Calculated properties

[r²SCAN] TaSi2 (P6_222), N bound to the Si vacancy, N next to 1 Si and 2 Ta: nearest N–Si separation = 1.76 Å, nearest N–Ta separation = 1.99 Å, distance from N to the nearest ideal Si lattice site (vacant) = 1.27 Å